Ag₂BiIO₆ (100) [C2/m] was studied in r2SCAN+rVV10, where its ionization energy equals 6.18 eV.

The (0001) facet of Cr₂NiIr₃ intermetallic [P6̄2m] was studied in r2SCAN, where its specific surface energy equals 2.34 J/m².

the lanthanum scandium germanide LaSc₂Ge₃ [P6₃/mmc] was studied in r2SCAN (remark: the magnetic order is undecided), where its largest local moment equals 0.12 μ_B, its saturation magnetization equals 0.04 T and its absolute spin polarisation at the Fermi level equals 4 %.

Within r2SCAN, the strontium molybdenum oxide Sr₂Mo₂O₅ [Cmcm] is found to have an E_hull (compound itself excluded from the hull) of 39 meV atom⁻¹ and an electronic DOS g(EF) of 0.21 per eV per atom.

Within r2SCAN, Pr4RuPt7 [R-3m] is found to have a formation enthalpy of -1.00 eV/atom.

Co2Zn [P-3m1] was studied in r2SCAN+rVV10, where its largest local moment equals 1.84 μ_B, its saturation magnetization equals 0.00 T, its absolute spin polarisation at the Fermi level equals 0.00 % and its ferromagnetic stabilization energy relative to the lowest competing magnetic order equals -9.6 meV per magnetic atom.

Within r2SCAN+rVV10, the magnesium telluride MgTe [Pm3̄n] is found to have a net magnetization of 0.00 Bohr magnetons per atom.

Within r2SCAN+rVV10, the nickel molybdenum selenide Ni₂MoSe₅ [P3m1] is found to have a volume of 19.0 Å3/atom.